crystal  system  functional  Cl-In-Cl bond angle [deg]  smallest chlorine–indium–nitrogen angle [deg]  largest chlorine–indium–nitrogen bond angle [deg]
gaseous InCl2(dmp)⁺  doublet, cation of: dichloro(3-dimethylaminopropyl)indium  ωB97X-D3(BJ)  136  108  110